monoclinic indium gallium zinc oxide in P2/m, (N_O + Vac_In) complex, chemically ordered alloy by r²SCAN (remark: N_O–v_In(+4) may not be converged; N_O(+4) may not be converged; the host may rearrange around v_In(0)) → association energy for (N_O–Vac_In) (q = +4) from N_O (q = +4) + Vac_In (q = 0) (positive = bound) 5.41 eV